| compound | system | method | mean length of the stretching bonds [Å] |
|---|---|---|---|
| α-cristobalite SiO2(101) with 4.9 single silanols per nm² | band of the O-H stretch of OH bonded to Ge (one mode per cell) at the reacting site before the step Ge-O-H* + HfCl4 → Ge-O-HfCl3* + HCl (earlier: GeCl4 binds at O-H and loses Cl as HCl, then H2O replaces the grafted group's Cl with OH, releasing HCl (three times)), 1.6 nm² cell | rev-vdW-DF2 | 0.974 |